| Compound | Symmetry | System | Theory | Result |
|---|---|---|---|---|
| Zr2MoGe2 | P4/mbm, No. 127 | biaxially strained by +3% in the (100) plane | GGA-PBEsol | energy relative to the unstrained structure 21.36 meV/atom; avg. in-plane stress (+ = tension) 6.801 GPa |
| Nb11Cr | Cmmm, No. 65 | - | HSE | mean atomic volume 17 A^3/atom |